{"formula": "pristine Ru(0001)", "case": "surface Ru atom (bonded to 9 Ru, and to 2 C of the adsorbate; level with the adsorbate-free surface's top heavy atom; one of 2 alike) beside intact adsorbed pyridine, coverage 0.99 per nm²", "xc": "r2SCAN on r2SCAN+rVV10 geometries", "atoms-in-molecules (AIM) charge on Ru in the ground state [e]": 0.09, "QTAIM charge of Ru in the presence of the core hole, including the hole's charge [e]": -0.20}